Calculated properties

Q: What does r2SCAN meta-GGA give for PaFe4P12 in Im-3?
A: The net spin moment is 0.1 μB/atom.

Task: estimate the r2SCAN meta-GGA result for Ag$_{9}$S$_{8}$Sr$_{3}$ in P-3m1.
Answer: net spin moment 0.0 μB/atom